When defect chalcopyrite cadmium gallium selenide (biaxial ε∥ = +2%, (110) plane) is calculated with SevenNet-l3i5+D3(BJ) (machine-learned potential), the energy relative to the unstrained cell is 4.318 meV/atom and the mean in-plane stress, positive in tension is 1.344 GPa.
We ran SevenNet-0 (machine-learned potential) on LaCo2As2 (I4/mmm) (biaxial ε∥ = +3%, (001) plane) and found that its energy relative to the unstrained cell is 7.901 meV/atom and its mean in-plane stress, positive in tension is 2.850 GPa.
When Ge2Si (I-4m2) (biaxial ε∥ = -1%, (110) plane) is calculated with PET-MAD-S 1.6 (machine-learned potential), the energy relative to the unstrained cell is 1.612 meV/atom and the mean in-plane stress, positive in tension is -1.218 GPa.
We ran PET-MAD-S 1.6 (machine-learned potential) on Hf4ZrCN4 (R3m) (+1% biaxial strain in the (0001) plane) and found that its energy relative to the unstrained cell is 2.889 meV/atom and its mean in-plane stress, positive in tension is 3.856 GPa.
When CdZnSe2 (Cm) (-2.4% biaxial strain in the (001) plane, other dimensions held) is calculated with PET-OMat-S (machine-learned potential), the energy relative to the unstrained cell is 10.95 meV/atom and the mean in-plane stress, positive in tension is -2.892 GPa.
We ran PET-OMat-S (machine-learned potential) on a two-dimensional structure of Hf2ZrSnSe8 (both in-plane lattice constants changed by +1%) and found that its energy relative to the unstrained cell is 1.851 meV/atom and its mean in-plane stress, positive in tension is 0.689 N/m.
When Ga2Al3P3As2 (Cm) (-4.5% biaxial (100) strain at constant perpendicular cell length) is calculated with GFN1-xTB (tight binding), the energy relative to the unstrained cell is 50.88 meV/atom and the mean in-plane stress, positive in tension is -9.161 GPa.
We ran PBE on Y2LuScO6 (P3m1) (biaxial ε∥ = +0.75%, (0001) plane) and found that its energy relative to the unstrained cell is 1.154 meV/atom and its mean in-plane stress, positive in tension is 2.073 GPa.
We ran PET-OMAD-S (machine-learned potential) on ScAlN2 (P3m1) (uniaxially strained by -1.2% along [11-20]) and found that its energy relative to the unstrained cell is 1.008 meV/atom and its uniaxial stress, positive in tension is -2.215 GPa.
When α-quartz SiO2 (P3221) (+1% biaxial strain in the (0001) plane) is calculated with PET-OMat-S+D3(BJ) (machine-learned potential), the energy relative to the unstrained cell is 0.722 meV/atom and the mean in-plane stress, positive in tension is 0.910 GPa.
We ran BLYP on Ga2Al4As3Sb3 (Cm) (+6.75% shear strain between [100] and [010]) and found that its energy relative to the unstrained cell is 15.58 meV/atom and its shear stress is 2.626 GPa.
We ran PET-OMat-S (machine-learned potential) on Nb4AsP3 (Pmm2) (+2% biaxial strain in the (001) plane) and found that its energy relative to the unstrained cell is 13.83 meV/atom and its mean in-plane stress, positive in tension is 6.394 GPa.